- bare TiN(100) surface, reaction [CH3O]* + Ru(dmbd)(CO)3 → [CH3O]Ru(dmbd)(CO)2* + CO (Ru(dmbd)(CO)3 = tricarbonyl(2,3-dimethylbutadiene)ruthenium) at a full inhibitor layer of trimethoxy(propyl)silane (bound by Si(nPr)(OMe)3 → SiC5H13O2* + CH3O*; 1.7 per nm²), less one molecule per cell,, lateral cell area 1.78 nm², under 10 Pa of gas: transition-state theory on r2SCAN+rVV10 (remark: not checked against measurements; from a constrained structure, not a true saddle; its electronic state is in doubt; the constraint may raise the top; with estimated vibrations) log10 of the pre-exponential factor for the reaction from the adsorbed state in s⁻¹ at 250 °C 13.1, log10 of the forward rate constant from the adsorbed state (s⁻¹) at 250 °C -13.5
- clean Cu(111), reaction Hf(NMe2)4 → Hf(NMe2)3* + NMe2* (Hf(NMe2)4 = tetrakis(dimethylamido)hafnium) at a full inhibitor layer of pyridine (bound by pyridine → C5H4N* + ½ H2; 4.7 per nm²), lateral cell area 1.48 nm², under 10 Pa of gas: transition-state theory on r2SCAN+rVV10 (remark: not checked against measurements; from a constrained structure, not a true saddle; the inhibitors move aside, over an unknown barrier; with estimated vibrations) log10 of the pre-exponential factor for the reaction from the adsorbed state in s⁻¹ at 250 °C 9.9, log10 of the forward rate constant from the adsorbed state (s⁻¹) at 250 °C -31.4
- amorphous TiO2 surface bearing 4.1 OH groups per nm², reaction O-[C6H11]* + HfCl4 → O-HfCl3* + [C6H11]Cl at a full inhibitor layer of 3-hexyne (bound by hexyne + H* → C6H11*; 2.7 per nm²), lateral cell area 1.46 nm², under 10 Pa of gas: transition-state theory on r2SCAN+rVV10 (remark: not checked against measurements; an unconfirmed saddle; one patch of a glass that a learned potential made; with estimated vibrations) log10 of the pre-exponential factor for the reaction from the adsorbed state in s⁻¹ at 250 °C 13.1, log10 of the forward rate constant from the adsorbed state (s⁻¹) at 250 °C -6.8
- amorphous WO3 with 4.1 OH per nm² (a model of tungsten's native oxide), reaction [C4H10O3P]* + Ru(tmm)(CO)3 → [C4H10O3P]Ru(tmm)(CO)2* + CO (Ru(tmm)(CO)3 = tricarbonyl(trimethylenemethane)ruthenium) at a full inhibitor layer of butylphosphonic acid (bound by BuPO3H2 + OH* → PC4H10O3* + H2O; 1.4 per nm²), 1.46 nm² cell, gas at 10 Pa: transition-state theory on r2SCAN+rVV10 (remark: not checked against measurements; from a constrained structure, not a true saddle; its electronic state is in doubt; may be too low, as electrons probably enter the slab's coarsely sampled conduction band; one patch of a glass that a learned potential made; with estimated vibrations) log10 of the pre-exponential factor for the reaction from the adsorbed state in s⁻¹ at 250 °C 12.6, log10 of the forward rate constant from the adsorbed state (s⁻¹) at 250 °C -7.7